Simulation summary

The (101) surface of RuNi4Al5 [P4/mmm] (11.4 Å film) was studied in HSE06, where its calculated band gap equals 0.0 eV.
Within r²SCAN, aluminum substituting for germanium (site 2 of 2) in Ge2Si5C5Sn2 [R3m, #160] (substitution level 1/6) is found to have a density of states within about 0.4 eV of the Fermi level of 0.133 states/eV per atom.
Ba4HfZrO8 [Cmmm, #65] was studied in r²SCAN, where its hole mass (harmonic mean over directions) equals 1.540 m_e and its energy of mixing from Ba2ZrO4 and Ba2HfO4 in the I4/mmm structure equals -0.113 meV/atom.
MgHfNiZn(110) [F-43m, #216] (11.1 Å thick film) was studied in HISS+SOC (remark: doubtful: it includes the strain energy of another functional's geometry), where its surface energy equals 1.6 J/m2.
Within PBEsol, Ca2Au4Zn3Ga [C222, #21] is found to have a density of states within about 0.4 eV of the Fermi level of 0.412 states/eV per atom.
Mg3La4Co2 [P2/m] was studied in r²SCAN, where its lattice constant a equals 8.118 Å, its lattice constant b equals 3.729 Å and its lattice constant c equals 8.914 Å.
Within rVV10, tin substituting for antimony (next to 3 Ag) in Ba2AgAuSb2 [P-6m2, #187] (substitution level 1/8) is found to have a density of states within about 0.4 eV of the Fermi level of 0.264 states/eV per atom.
LaYAg2 [Fm-3m] was studied in vdW-DF, where its density of states within about 0.4 eV of the Fermi level equals 1.007 states/eV per atom.
A neutral titanium interstitial in TiNbC [R3m, #160] (24-atom simulation cell, with respect to the elemental phases) was studied in AM05 (remark: doubtful: it includes the strain energy of another functional's geometry), where its formation energy equals 4.1 eV.
Zr3S2TeSe3 [P1, #1] was studied in r2SCAN+D3(BJ), where its hole mass (harmonic mean over directions) equals 0.290 m_e and its energy of mixing from Zr3S2Se4 and Zr3S2Te4 in the R3 structure equals 3.281 meV/atom.
Rhodium substituting for titanium in TiCoSi [P31m, #157] (substitution level 1/9) was studied in SCAN+rVV10, where its density of states within about 0.4 eV of the Fermi level equals 0.627 states/eV per atom.
NbPtSi(001) [Pnma, #62] (11.0 Å thick film) was studied in HSE06, where its calculated band gap equals 0.0 eV.